Crystal, Case, Functional, Remark, log10 of the forward rate constant in s⁻¹ at 200 °C, log10 of the forward rate constant in s⁻¹ at 300 °C, log10 of the forward rate constant in s⁻¹ at 400 °C
reaction Rh(C2H4)2(acac)* → Rh(C2H4)(acac)* + C2H4* on Rh(111) precovered with 7.6 CO per nm², "1.57 nm² cell, acac: acetylacetonate", harmonic transition-state theory on r²SCAN+rVV10//rev-vdW-DF2, "the same calculation in rev-vdW-DF2 missed its lab check on clean surfaces' barriers; the barrier may be far too high, as the path may not begin at the reactant's lowest pose; a lower path may have been missed; no saddle was found on the path; the slab's lower magnetic state isn't used; may be too fast, as any rise to the separated fragments isn't counted", 6.3, 8.1, 9.3
Ru(cyclo-CCHCHCHCHCH)* → Ru* + cyclo-CCHCHCHCHCH* on Ru(10-15), -, harmonic transition-state theory on r²SCAN+rVV10//rev-vdW-DF2, "the same calculation in rev-vdW-DF2 missed its lab check on barriers; an adsorbate's ring lies on the surface, and has nearly left its metal; no saddle, and the path may rise further", 8.8, 9.4, 9.9